Calculated properties

Mo_i in 4H-SiC (P63mc, No. 186) was studied in r2SCAN, where its shortest Mo–C bond length, q = +4 equals 1.85 Å, its shortest Mo–C bond length, q = +1 equals 2.19 Å and its shortest Mo–Si bond length, q = 0 equals 2.21 Å.